compound  space group  case  experiment  theory  result
Al₅Au₃Lu₂  No. 36  -  -  DFT (r2SCAN)  formation energy -0.68 eV/atom
V₂TaO₄F₂  No. 136  -  -  DFT (r2SCAN)  shear modulus 77 GPa; Young's modulus 202 GPa
BeTe  No. 216  -  -  DFT (r2SCAN)  hole mass in the lightest direction 0.41 mₑ; hole mass in the heaviest direction 0.41 mₑ; density-of-states mass of the holes 1.39 mₑ; holes' distance to the next band at their edge 0.00 eV; holes' least distance to the next band, among the states near their edge 0.00 eV; distance from the holes' edge to the other spin's 0.00 eV
NaLi2As  Pnma  -  -  DFT (r2SCAN)  formation energy -0.70 eV/atom
Hf₂Te₃  No. 148  -  -  r²SCAN+rVV10  spin polarisation of the current, negative for the minority spin 0.00 %; root-mean-square Fermi velocity 4.59 10⁵ m/s; lowest plasma frequency of any direction 0.78 eV; resistivity times mean free path 32.0 10⁻¹⁶ Ω m²; resistivity times mean free path, along the best axis 22.1 10⁻¹⁶ Ω m²; resistivity times mean free path, along the worst axis 300.2 10⁻¹⁶ Ω m²
KInSb4  Pnma  temperature: 600, bands: hse06, carriers: electrons, doping: 19  -  strained cells' levels (r²SCAN, without spin-orbit coupling)  electrons' deformation potential 3.7 eV
Al₆Mg₅O₁₄  No. 1  -  -  DFT (r2SCAN)  net magnetic moment 0.00 μB/atom
AlGaP₂  No. 115  -  -  DFT (r2SCAN)  shear modulus 54 GPa; Young's modulus 136 GPa
InRbBr₂  No. 62  -  -  r²SCAN+rVV10  bulk modulus 13 GPa
Mg₃Sb₂  No. 142  temperature: 300  Mg3Sb2 (P-3m1): thermal conductivity 1.4 W/(m K) (300 K, lattice part, undoped p-type, approximate)  DFT (r2SCAN)  lattice thermal conductivity along c at 300 K by the Boltzmann equation in r2SCAN 2.48 W/(m K)
wakefieldite (VYO₄)  -  -  -  DD-RSH-CAM with spin-orbit coupling  computed excess of the least direct gap over the band gap by DD-RSH-CAM 0.00 eV
Cu₄TiSi  No. 63  -  -  DFT (r2SCAN)  net magnetic moment 0.00 μB/atom
TaCsF₆  No. 148  -  -  DFT (r2SCAN)  volume 18.1 Å³/atom
Mg2Ti3O8  P1  (001) surface  -  DFT (r2SCAN)  surface energy 1.19 J/m2
Ga5Si2As5Se4  C2  -  -  r²SCAN+rVV10  shear modulus 24 GPa; Young's modulus 60 GPa
BeFeF4  Cmcm  -  -  r²SCAN+rVV10  lowest optical vibration 101 cm⁻¹